DD-RSH-CAM gives Si on O's site in ferroelectric LiNbO3 (space group R3c) (remark: a further charge may be stable) a highest thermodynamically stable charge state of 6 e and a q<sub>min</sub> (lowest stable charge state) of -2 e.
DD-RSH-CAM predicts that hafnium-site gadolinium in monoclinic HfO<sub>2</sub> (space group P2<sub>1</sub>/c) (remark: this method missed its lab check) has a highest thermodynamically stable charge state of 1 e and a q<sub>min</sub> (lowest stable charge state) of -1 e.
r2SCAN with HSE06 band edges gives silicon-site boron in 3C-SiC (space group F-43m) (remark: this method missed its lab check) a highest thermodynamically stable charge state of 0.00 e and a q<sub>min</sub> (lowest stable charge state) of -1 e.
DD-RSH-CAM predicts that the phosphorus interstitial in 3R-MoS<sub>2</sub> (space group R3m) (remark: a lower state may be missing; a further charge may be stable; this method missed its lab check) has a highest thermodynamically stable charge state of 0.00 e and a q<sub>min</sub> (lowest stable charge state) of -1 e.